Task: estimate the r2SCAN+U result for the point defect V_O (q = 0) in olivine MnFeSiO₄.
Answer: net moment change per monovacancy (ΔM_vac) 0.00 Bohr magnetons

Q: What does DFT-r2SCAN give for the point defect V_Al (q = 0) in ScAu₂Al intermetallic (space group Fm-3m, No. 225)?
A: The net moment change per monovacancy (ΔM_vac) is 0.00 Bohr magnetons.

Task: estimate the DFT-r2SCAN result for the point defect V_Y (q = 0) in YPtAl intermetallic (space group Pnma, No. 62).
Answer: net moment change per monovacancy (ΔM_vac) 0.00 Bohr magnetons

Task: estimate the DFT-r2SCAN result for the point defect V_Te (q = 0) in Cu₂CdSiTeS₃ (space group Cm, No. 8).
Answer: net moment change per monovacancy (ΔM_vac) 0.00 Bohr magnetons

Task: estimate the r2SCAN+U result for the point defect Va_V (q = 0) in scheelite-type GdVO₄.
Answer: net moment change per monovacancy (ΔM_vac) 1 Bohr magnetons

Q: What does r2SCAN+rVV10 give for the point defect V_Ga (q = 0) in Y₆GaTe₂S₃ (space group C2/m, No. 12)?
A: The net moment change per monovacancy (ΔM_vac) is 0.00 Bohr magnetons.

Q: What does DFT-r2SCAN give for the point defect V_O (q = 0) in C-type Tm₂Si₂O₇ (remark: 4f moments left out)?
A: The net moment change per monovacancy (ΔM_vac) is 0.00 Bohr magnetons.

Task: estimate the r2SCAN+rVV10 result for the point defect V_S (q = 0) in hafnium sulfide HfS₃ (space group P2₁/m, No. 11).
Answer: net moment change per monovacancy (ΔM_vac) 0.00 Bohr magnetons

Q: What does r2SCAN+rVV10 give for the point defect V_Te (q = 0) in lanthanum gallium telluride La₃GaTe₂ (space group Fddd, No. 70)?
A: The net moment change per monovacancy (ΔM_vac) is 0.00 Bohr magnetons.

Q: What does DFT-r2SCAN give for the point defect V_O (q = 0) in Ag₂CuPO₄ (space group P1, No. 1)?
A: The net moment change per monovacancy (ΔM_vac) is 0.00 Bohr magnetons.

Task: estimate the DFT-r2SCAN result for a neutral Ti vacancy in Ti3Ge2 (space group P4/mbm).
Answer: net moment change per monovacancy (ΔM_vac) 3.23 Bohr magnetons

Q: What does r2SCAN+rVV10 give for the point defect V_Te (q = 0) in rock-salt SnTe?
A: The net moment change per monovacancy (ΔM_vac) is 0.00 Bohr magnetons.

Task: estimate the r2SCAN+U result for the point defect V_Ni (q = 0) in BiNiO(AsO₄) (space group P-1, No. 2).
Answer: net moment change per monovacancy (ΔM_vac) 2 Bohr magnetons

Task: estimate the DFT-r2SCAN result for the point defect V_Ni (q = 0) in NiSO₄ (space group Cmcm, No. 63).
Answer: net moment change per monovacancy (ΔM_vac) 2.68 Bohr magnetons

Task: estimate the DFT-r2SCAN result for the point defect V_Ga (q = 0) in indium gallium arsenide InGa₇As₈ (space group F-43m, No. 216).
Answer: net moment change per monovacancy (ΔM_vac) 0.00 Bohr magnetons

Q: What does DFT-r2SCAN give for the point defect V_La (q = 0) in lanthanum silver silicide La₃Ag₄Si₄ (space group Immm, No. 71)?
A: The net moment change per monovacancy (ΔM_vac) is 0.00 Bohr magnetons.

Q: What does r2SCAN+rVV10 give for the point defect V_Bi (q = 0) in BiSb₃S₆ (space group P2₁/m, No. 11)?
A: The net moment change per monovacancy (ΔM_vac) is 0.00 Bohr magnetons.

Q: What does DFT-r2SCAN give for the point defect V_Nb (q = 0) in indium niobium oxide InNb₃O₉ (space group Cc, No. 9)?
A: The net moment change per monovacancy (ΔM_vac) is 1 Bohr magnetons.

Task: estimate the r2SCAN+rVV10 result for the point defect V_Te (q = 0) in scandium indium telluride ScInTe₂ (space group R-3m, No. 166).
Answer: net moment change per monovacancy (ΔM_vac) 0.00 Bohr magnetons

Task: estimate the r2SCAN+rVV10 result for the point defect V_Tl (q = 0) in Tl₃GeTe₃ (space group P-1, No. 2).
Answer: net moment change per monovacancy (ΔM_vac) 0.00 Bohr magnetons

Task: estimate the DFT-r2SCAN result for a neutral W vacancy in WTc2Ru5 (space group Amm2).
Answer: net moment change per monovacancy (ΔM_vac) 0.00 Bohr magnetons

Q: What does DFT-r2SCAN give for a neutral Bi vacancy in SrCaYBiO6 (space group P21)?
A: The net moment change per monovacancy (ΔM_vac) is 1 Bohr magnetons.

Q: What does DFT-r2SCAN give for the point defect V_Mn (q = 0) in manganese platinum boride Mn₂Pt₆B (space group Fm-3m, No. 225)?
A: The net moment change per monovacancy (ΔM_vac) is -4.8 Bohr magnetons.

Task: estimate the DFT-r2SCAN result for the point defect V_N (q = 0) in gallium aluminum nitride GaAl₂N₃ (space group Cmc2₁, No. 36).
Answer: net moment change per monovacancy (ΔM_vac) 1 Bohr magnetons

Q: What does DFT-r2SCAN give for the point defect V_Mg (q = 0) in KMg₂Au₃ intermetallic (space group Cmcm, No. 63)?
A: The net moment change per monovacancy (ΔM_vac) is 0.00 Bohr magnetons.

Q: What does r2SCAN+U give for the point defect V_O (q = 0) in barium uranium oxide Ba₇U₇O₂₄ (space group P1, No. 1)?
A: The net moment change per monovacancy (ΔM_vac) is 0.00 Bohr magnetons.

Task: estimate the r2SCANh result for a neutral O vacancy in LaNiB3O7 (space group Cmme).
Answer: net moment change per monovacancy (ΔM_vac) 0.00 Bohr magnetons

Task: estimate the r2SCAN+rVV10 result for the point defect V_Ge (q = 0) in In₂GeTe (space group I-42d, No. 122).
Answer: net moment change per monovacancy (ΔM_vac) 0.00 Bohr magnetons

Q: What does r2SCAN+rVV10 give for the point defect V_S (q = 0) in CdIn₄As₄S (space group R3m, No. 160)?
A: The net moment change per monovacancy (ΔM_vac) is 0.00 Bohr magnetons.

Task: estimate the DFT-r2SCAN result for the point defect V_S (q = 0) in rubidium scandium sulfide RbScS₂ (space group P6₃/mmc, No. 194).
Answer: net moment change per monovacancy (ΔM_vac) 0.85 Bohr magnetons

Q: What does DFT-r2SCAN give for a neutral N vacancy in ScTi5N4 (space group C2/m)?
A: The net moment change per monovacancy (ΔM_vac) is 0.00 Bohr magnetons.

Q: What does r2SCAN+rVV10 give for a neutral Ga vacancy in Ag2GaAlSe4 (space group I-4)?
A: The net moment change per monovacancy (ΔM_vac) is 2.61 Bohr magnetons.